Simulation summary

formula & space group & method & result \\
\hline
Co7Ni8Ga & P4/mmm, no. 123 & DFT-r2SCAN & volume 10.8 Å³ per atom \\
Ba3Sc2Si3Te12 & Ia-3d, no. 230 & r2SCAN+rVV10 & density 5.10 g/cm³; energy above competing phases 100 meV/atom; cohesive energy 3.95 eV/atom \\
KNbTe2 & R3m, no. 160 & DFT-HSE06 & calculated least direct gap 1.04 eV \\
AlSi4C4N & Pmc21, no. 26 & Boltzmann equation in r2SCAN+rVV10 & mean width of the phonons, as a share of their frequency, at 300 K by the Boltzmann equation in r2SCAN 0.15 %; mean lattice thermal conductivity at 300 K by the Boltzmann equation in r2SCAN 280.23 W/(m K); mean lattice thermal conductivity in r2SCAN with dispersion forces at 300 K in grains of 20 nm 26.12 W/(m K) \\